Computed values

FePtPd3Ni3 (space group P-4m2), +2.25% shear strain between [001] and [100] by LDA (VWN) => net magnetization 0.79 μ_B/atom
monoclinic WNb2VO8 (space group Pm, #6), +3% axial strain in the [100] direction by DFT (PBE) => net magnetization 0.00 μ_B/atom
monoclinic FeSO3F (space group P2_1/c, #14) by PBE+U => net magnetization 0.00 μ_B/atom
Fe4PtNi3 (space group P4/mmm), +6.75% shear strain between [001] and [110] by DFT (PBEsol) => net magnetization 1.60 μ_B/atom